First-principles data

Calculations on a neutral N vacancy (4-fold site) in Al3NP2 (P3m1) (36-atom cell) with PBEsol+D3 (remark: doubtful) yield a total spin moment per cell of 0.240 μB and a highest spin moment of any atom of 0.037 μB.

With LDA, we obtain for a neutral Pb vacancy (next to 1 As and 5 I) in Pb4AsI5 (P-1) (30-atom cell) (remark: doubtful) a total spin moment per cell of 0.434 μB and a highest spin moment of any atom of 0.143 μB.